Q: What does r²SCAN+rVV10 give for GaMnSr2Se5 (Cmc21)?
A: The plasma frequency is 1.25 eV, the rms Fermi velocity is 1.95 ×10⁵ m/s, the resistivity times mean free path is 69.0 ×10⁻¹⁶ Ω m², the lowest plasma frequency is 0.99 eV, the highest plasma frequency is 1.46 eV and the resistivity times mean free path along best axis is 50.7 ×10⁻¹⁶ Ω m².

Q: What does DFT (r2SCAN) give for Mo2N (Pmm2)?
A: The plasma frequency is 2.62 eV, the rms Fermi velocity is 2.70 ×10⁵ m/s, the resistivity times mean free path is 20.9 ×10⁻¹⁶ Ω m², the lowest plasma frequency is 1.94 eV, the highest plasma frequency is 3.23 eV and the resistivity times mean free path along best axis is 13.9 ×10⁻¹⁶ Ω m².

Task: estimate the DFT (r2SCAN) result for YRu2As2 (I4/mmm).
Answer: plasma frequency 4.06 eV, rms Fermi velocity 4.99 ×10⁵ m/s, resistivity times mean free path 17.4 ×10⁻¹⁶ Ω m², lowest plasma frequency 3.27 eV, highest plasma frequency 5.29 eV and resistivity times mean free path along best axis 11.2 ×10⁻¹⁶ Ω m²

Task: estimate the DFT (r2SCAN) result for Ga2AuPdSr (I-4m2).
Answer: plasma frequency 5.42 eV, rms Fermi velocity 7.72 ×10⁵ m/s, resistivity times mean free path 13.5 ×10⁻¹⁶ Ω m², lowest plasma frequency 5.11 eV, highest plasma frequency 5.57 eV and resistivity times mean free path along best axis 12.2 ×10⁻¹⁶ Ω m²